## Si-I, Ga-B pair (Ga_Si–B_Si), charge -1, spin 1/2, about C3v symmetry, nucleus: Ga with 1 B at 2.32 Å and 3 Si at 2.42 to 2.43 Å, part of the defect, 2.32 Å from the atom with the most spin
DD-PBE0 on HSE06 geometries results
remark: probably depends on the cell's size
spin-up minus spin-down electron count in the atom's Voronoi cell: 0.084 electrons